Compound  Space group  System  Functional  Remark  Result
YMoN$_3$  C2/c, monoclinic  -  r2SCAN meta-GGA  -  bulk modulus 60 GPa
IrGaSi$_6$  R$\bar{3}$, rhombohedral  (12$\bar{3}$2) surface plane  r2SCAN meta-GGA  -  surface energy 1.32 J/m²
VSe  P6$_3$/mmc, hexagonal  temperature: 300  Boltzmann equation in the hybrid HSE06  without scattering by spins  mean lattice thermal conductivity at 300 K by the Boltzmann equation in HSE06 18.60 W/(m K); lattice thermal conductivity in its worst direction at 300 K by the Boltzmann equation in HSE06 15.99 W/(m K); ratio of the best direction's lattice thermal conductivity to the worst's at 300 K by the Boltzmann equation in HSE06 1.49
Li3CuO2F2  C2/m  -  r2SCAN+rVV10  -  density 3.76 g/cm³; energy above competing phases 38 meV/atom; cohesive energy 4.27 eV/atom